First-principles data

| Formula | Space group | Case | Functional | Remark | Result |
|---|---|---|---|---|---|
| tetragonal Li<sub>6</sub>O<sub>2</sub>ClBr | #123 | (001) in-plane biaxial strain of +2%, no out-of-plane cell relaxation | r2SCAN | - | nearest-neighbor distance averaged over all atoms 2.126 Å; distance from lithium to the closest atom in its first coordination shell 1.915 Å; longest Li bond length in the first coordination shell 1.990 Å |
| La2YLuO6 | P3m1 | +1% uniaxial strain along [11-20] | revPBE | doubtful | electron band mass 1.77 mₑ |